DFT results

Formula & Case & Method & Remark & ²⁹Si principal hyperfine coupling constant (smallest in magnitude) [MHz] & ²⁹Si hyperfine parameter A2 (principal values ordered by magnitude) [MHz] & Largest-magnitude principal component of A(²⁹Si) [MHz] \\
\hline
Si & Sb_Si-Si_i complex, charge 0, spin 1/2, about Cs symmetry, nucleus: Si with 4 Si at 2.32 to 2.37 Å, 5.08 Å from the atom with the most spin, mean of 2 alike & HSE06 hybrid DFT & the isotropic part lacks core polarization & -39.6 & -39.8 & -50.0 \\